[r2SCAN+U] LiCoP3O9 [No. 19], element: Li: theoretical E_g (Li fully extracted) = 1.87 eV